First-principles data

Within r2SCAN+rVV10, a substrate-free ZrO₂ film 6 cation layers thick, cut parallel to the (100) plane of the antipolar Pbca crystal (indexed on a 10.1 × 5.3 × 5.1 Å cell, with 2 HF taken up on each face per 27 Å² cell) (remark: not checked against measurements; the bare film is only metastable) is found to have a mean HF uptake energy per molecule, relative to the adsorbate-free film (negative if downhill) of -2.455 eV.
Within r2SCAN on r2SCAN+rVV10 geometries, a Pca2_1 HfO₂ (100) slab in vacuum (6 cation layers) (polar axis c, with 1 NH3 taken up on each face per 25 Å² cell) (remark: not checked against measurements; the bare film is only metastable) is found to have a mean NH₃ uptake energy per molecule, relative to the adsorbate-free film (negative if downhill) of -1.200 eV.